HISS predicts that a Sc-on-Al substitution (Sc_{Al}) in rhombohedral lanthanum aluminate [R3̄c] (overall spin moment 1 μB when the defect charge is +1, 0 μB when it is 0) (remark: such values missed their lab check) has an Eem^vert (e⁻ capture, initial q = +1) of 4.25 eV and a vertical excitation energy from the VBM to the defect level, initial charge state +1 of 1.91 eV.
B2GP-PLYP-D3(BJ)//ωB97X-D3(BJ) gives the gas-phase dissociation LaCl3(PMe3) → LaCl2(PMe3) + Cl (remark: not checked against measurements) a bond dissociation energy at 0 K of 5.68 eV.